Computed values

Cl$_6$GaInMn in P312, No. 149 (without spin polarization) was studied in r²SCAN (remark: doubtful: it includes the strain energy of another functional's geometry), where its energy relative to the ferromagnetic start equals 3237 meV per Mn atom.
Within HSE06, Pd5Mn2Sb in I4/mmm (remark: not the ground state) is found to have a computed band gap of 0.00 eV.
double perovskite Sr2AlTaO6 in Fm-3m (-1% uniaxial strain along [110]) was studied in r²SCAN, where its density equals 6.757 g/cm³, its mean distance to the nearest neighbour equals 2.079 Å, its shortest distance from Sr to its first shell of neighbours equals 2.728 Å, its longest distance from Sr to its first shell of neighbours equals 2.760 Å and its mean transverse strain equals 0.237 %.
Within r²SCAN, Co$_3$IrNi in Imm2, No. 44 is found to have a density of states within about 0.4 eV of the Fermi level of 1.040 states/eV per atom and a largest spin moment on one atom of 1.944 μB.
Within r²SCAN, N$_2$Se$_2$Sr$_5$ in C2/m, No. 12 (+1.5% (001) biaxial strain) is found to have a volume of 27.1 Å³/atom.
Hf2Zr4CoSn2 in Amm2 was studied in HSE06, where its computed band gap equals 0.00 eV.
Within rVV10, chlorogermane (GeH$_3$Cl) in Cmc2$_1$, No. 36 (+2% (001) biaxial strain) is found to have a mean electron effective mass of 0.52 m_e.
Cu$_2$S$_2$Se$_2$TiZn in Aem2, No. 39 was studied in optPBE-vdW (remark: doubtful: it includes the strain energy of another functional's geometry), where its energy relative to the Fmm2 order equals 60.38 meV/atom.
wurtzite-stannite copper zinc germanium selenide was studied in rSCAN (remark: doubtful: it includes the strain energy of another functional's geometry), where its formation energy equals -0.43 eV/atom.
Within GGA-PBEsol, B$_4$CoNi$_7$ in Amm2, No. 38 is found to have a density of states within about 0.4 eV of the Fermi level of 0.712 states/eV per atom, a spin polarisation near the Fermi level of -6.80 % and a largest spin moment on one atom of 0.476 μB.
AgI$_6$In$_2$Y in R3, No. 146 was studied in r²SCAN, where its mean electron effective mass equals 0.62 m_e.
α-Ti in P63/mmc (+1% biaxial strain in the (11-20) plane, other dimensions held) was studied in r²SCAN-L, where its density of states within about 0.2 eV of the Fermi level equals 1.080 states/eV per atom, its mean Fermi velocity equals 2.653 10⁵ m/s, its energy relative to the unstrained cell equals 1.738 meV/atom and its mean in-plane stress, positive in tension equals 2.555 GPa.
Within PBEsol+D3(BJ), AgHg2GaTe4 in I-42m (-1.5% biaxial strain in the (001) plane) is found to have a volume of 31.2 Å³/atom.
Within GGA-PBEsol, Pd6BiAs in R-3m (+1.5% uniaxial strain along [0001]) is found to have a volume of 16.0 Å³/atom.
Fe5Si in P-3m1 (+0.5% biaxial strain in the (0001) plane) was studied in GGA-PBEsol, where its volume equals 10.8 Å³/atom.
HfPtS3Te in P3m1 (+4.5% uniaxial strain along [0001], other dimensions held) was studied in HSE12s, where its computed smallest direct gap equals 1.665 eV and its median energy of the optical transitions equals 3.729 eV.
K5PdAgO2 in P4/mmm was studied in HSE06, where its lattice constant a equals 5.351 Å, its lattice constant c equals 9.292 Å, its density equals 2.757 g/cm³, its mean distance to the nearest neighbour equals 2.586 Å, its shortest distance from O to its first shell of neighbours equals 2.063 Å and its longest distance from O to its first shell of neighbours equals 2.063 Å.
AlHfIr$_2$ in Fm$\bar{3}$m, No. 225 was studied in OFR2, where its volume equals 15.5 Å³/atom.
Ba2AgAuIn in Imm2 was studied in PET-MAD-S 1.6 (machine-learned potential), where its bulk modulus equals 35 GPa.
Al$_4$CuNi$_2$Pt in P4mm, No. 99 was studied in PBEsol+SOC, where its computed band gap equals 0.00 eV.
Ba$_2$Ga$_2$O$_5$ in Ima2, No. 46 (constrained to the Ba$_2$In$_2$O$_5$ lattice) was studied in SCAN (remark: doubtful), where its hole mass (harmonic mean over directions) equals 2.322 m_e.
Within MACE-MPA-0 (machine-learned potential), cobalt(III) selenide (Co$_2$Se$_3$) in P2$_1$/m, No. 11 is found to have a formation energy of -0.29 eV/atom.
MoNb$_{10}$ in C2/m, No. 12 (pressure: 2 GPa) was studied in HSE06, where its computed band gap equals 0.00 eV.
AlBInP$_3$ in Imm2, No. 44 was studied in MACE-MPA-0 (machine-learned potential), where its shear modulus (Hill average) equals 32.65 GPa, its Young's modulus (Hill average) equals 86.57 GPa, its Poisson's ratio (Hill average) equals 0.326, its Vickers hardness (empirical estimate) equals 4.930 GPa, its longitudinal speed of sound in a polycrystal equals 5.964 km/s and its transverse speed of sound in a polycrystal equals 3.033 km/s.
BaAg2InSe4 in I-42m was studied in GGA-PBEsol, where its computed band gap equals 0.00 eV.
Ga4AlP5 in I-4m2 (at 4.5 GPa) was studied in GFN1-xTB (tight binding), where its volume equals 21.0 Å³/atom.
ordered Cs$_{0.5}$Rb$_{0.5}$NaCdO$_2$ in C2, No. 5 (+2.4% (001) biaxial strain) was studied in PET-OMat-S (machine-learned potential), where its energy relative to the unstrained cell equals 4.544 meV/atom and its mean in-plane stress, positive in tension equals 1.518 GPa.
Y2Co5P2 in P4/mmm was studied in PET-OMat-S (machine-learned potential), where its formation energy equals -0.56 eV/atom.
Ag$_9$Cr$_2$Ti in P4/mmm, No. 123 (constrained to the TiCr$_2$Pt$_9$ lattice) was studied in PBEsol+DMFT, where its computed band gap equals 0.00 eV.
Ag$_2$BaF$_8$Ir in P2/m, No. 10 was studied in r²SCAN, where its density of states within about 0.4 eV of the Fermi level equals 0.405 states/eV per atom, its spin polarisation near the Fermi level equals -52.62 % and its largest spin moment on one atom equals 0.599 μB.
IrLaLu$_5$Se$_2$ in Amm2, No. 38 (constrained to the LaLu$_5$IrTe$_2$ lattice) was studied in HSE06, where its density of states within about 0.2 eV of the Fermi level equals 0.674 states/eV per atom.
Within LDA, CdSb$_2$ in Pa$\bar{3}$, No. 205 is found to have a density of states within about 0.4 eV of the Fermi level of 0.612 states/eV per atom.